{"compound": "Rb3LaF6", "space_group": "C2/m", "method": "r2SCAN", "volume per atom [Å3/atom]": 22.7}
{"compound": "Na2Ti2Sb2O", "space_group": "I4/mmm", "method": "r2SCAN", "zz component of the O electric-field-gradient tensor in its principal axis system [×10²¹ V/m²]": -2.01, "EFG asymmetry parameter η at the O site": 0.10, "O quadrupolar coupling constant CQ (absolute value) [MHz]": 1.25, "highest-frequency O NQR line [MHz]": 0.373}
{"compound": "monoclinic C7H7NO6Zn", "space_group": "C2/c, No. 15", "method": "r2SCAN+rVV10", "hole effective mass mh* at 13° from [001] [m_0]": 3.7, "b-axis hole effective mass [m_0]": 3.9, "effective mass of holes at 13° to the bc-plane normal [m_0]": 16}
{"compound": "tetragonal Yb2CdGe2", "space_group": "P4/mbm, No. 127", "method": "r2SCAN", "theoretical Eg^SOC [eV]": 0.00}
{"compound": "tetragonal ZrRh3Al2", "space_group": "P4/mmm, No. 123", "method": "r2SCAN", "remark": "metallic, and in good metals electrons carry most of the heat", "Pugh's ductility index (B/G)": 2.22, "speed of longitudinal sound waves [km s⁻¹]": 6.09, "transverse sound velocity [km s⁻¹]": 3.23, "vm [km s⁻¹]": 3.61, "characteristic Debye temperature Θ [K]": 440, "lower limit of lattice thermal conductivity [W/(m·K)]": 1.2}
{"compound": "orthorhombic HfTa3Ga2", "space_group": "Fmm2, No. 42", "method": "r2SCAN", "average interband dielectric loss factor ε″ over the 800–2500 nm band": 29}
{"compound": "trigonal BaSrVF6", "space_group": "P-31c, No. 163", "method": "r2SCAN+U shifted to the HSE06 gap", "long-wavelength refractive index": 1.46, "high-frequency relative permittivity": 2.14, "refractive index at 589 nm": 1.47, "optical anisotropy Δn in the long-wavelength limit": 0.018, "birefringence at a wavelength of 589 nm": 0.019, "Abbe number (νd)": 72}
{"compound": "HfZrC2", "space_group": "P4/mmm", "method": "r2SCAN", "imaginary part of the interband dielectric function at 0.5 eV": 29, "imaginary part of the interband dielectric function at 0.75 eV": 31, "imaginary part of the interband dielectric function at 1 eV": 25, "imaginary part of the interband dielectric function at 1.25 eV": 20, "imaginary part of the interband dielectric function at 1.5 eV": 17, "imaginary part of the interband dielectric function at 2 eV": 15}
{"compound": "triclinic C10H7BF2N2O2", "space_group": "P-1, No. 2", "method": "r2SCAN+rVV10", "C 2p PDOS per atom integrated over occupied states": 2.6, "barycentre of the filled part of the C 2p band referenced to the valence band edge Ev [eV]": -5.21, "H 1s PDOS per atom integrated over occupied states": 0.7, "barycentre of the filled part of the H 1s band referenced to the valence band edge Ev [eV]": -6.30, "B 2p PDOS per atom integrated over occupied states": 1.0, "barycentre of the filled part of the B 2p band referenced to the valence band edge Ev [eV]": -7.30}
{"compound": "rhombohedral Na2PbMnCl6", "space_group": "R3, No. 146", "method": "r2SCAN+U+rVV10 shifted to the HSE06 gap", "refractive index for 589 nm light polarised normal to the c axis": 1.87, "c-axis refractive index at 589 nm": 1.86}
{"compound": "monoclinic Mg3FeAl8Si10O36", "space_group": "C2, No. 5", "method": "r2SCAN+U", "shear modulus G [GPa]": 52.2, "Young's modulus [GPa]": 139, "ν": 0.33, "mass density [g cm⁻³]": 2.55, "bulk modulus under hydrostatic loading [GPa]": 133, "elastic anisotropy index Aᵁ": 0.09}
{"compound": "monoclinic Ca3Zn2Sn4", "space_group": "C2/m, No. 12", "method": "r2SCAN", "D(EF) [per eV per atom]": 0.18}